1. SiO2 on the {0001} faces of 4H-SiC (structural model 4), C atom (bonded to 1 O at 1.47 Å and 3 Si at 1.87 to 1.92 Å; 0.8 Å into the 4H-SiC from the interface at the C face (000-1) of 4H-SiC) in a stack: DFT-HSE06 (remark: one small model of the interface) net charge on C from ground-state IAO population analysis -0.58 e